Ti3Co2Ag (No. 123)
functional: r²SCAN + SOC
magnetic polarization J (spin only): 0.37 T

Cu2MgMn3O8 (No. 212)
functional: r²SCAN + SOC
magnetic polarization J (spin only): 0.73 T
experiment: CuMg0.5Mn1.5O4 (alloy, spinel, Fd-3m): saturation moment per atom = 0.489 μB (4.2 K, treated at 900 C in O2, cooled very slowly)

Ti3Fe2In (P4/mmm)
functional: r²SCAN + SOC
magnetic polarization J (spin only): 0.12 T

ZrMnGe (P4/nmm)
functional: r²SCAN + SOC
magnetic polarization J (spin only): 0.78 T

ZrFe4Ga (No. 216)
functional: r²SCAN + SOC
magnetic polarization J (spin only): 1.14 T

BaCu(CO3)F2 (P63/m)
functional: r²SCAN + SOC
magnetic polarization J (spin only): 0.12 T

FeZn8 (No. 71)
functional: r²SCAN + SOC
magnetic polarization J (spin only): 0.23 T

TiVF6 (No. 225)
functional: r²SCAN + SOC
magnetic polarization J (spin only): 0.29 T